Compound & Space group & Theory & Remark & net magnetic moment μ [μB per atom] \\
\hline
Mn4Ta2O9 & #165 & r²SCAN+U & - & 0.0 \\
La4SbO4I & #10 & r²SCAN+D4 & - & 0.0 \\
GaNbO3 & #2 & r²SCAN & the magnetic order is undecided & 0.0 \\
BaMgSbF & #129 & r²SCAN & - & 0.0 \\
MgZrAs2Se6 & #166 & r²SCAN+rVV10 & - & 0.0 \\
Ag2ZnSiS4 & #82 & r²SCAN+rVV10 & - & 0.0 \\
Ni9N & #146 & r²SCAN & the magnetic order is undecided & 0.3 \\
MgAl2TiO6 & #14 & r²SCAN & - & 0.0 \\
BaW2O7 & #14 & r²SCAN+rVV10 & - & 0.0 \\
Sr5P2O2 & #65 & r²SCAN & - & 0.0 \\
MgHfIrAl & #216 & r²SCAN & - & 0.0 \\
Sn3NbTe5 & #8 & r²SCAN+rVV10 & - & 0.0 \\